Simulation summary

compound & symmetry & system & functional & remark & result \\
\hline
Pt₃In & C2/m & neutral interstitial H atom, 32-atom cell & r²SCAN+SOC & - & density of states within about 0.4 eV of the Fermi level 0.534 states/eV per atom \\
MgCu₂O₃ & Pmmn & Ir substituting for Mg, 1 in 8 & DFT (PBEsol) & doubtful & substitution energy 5.32 eV \\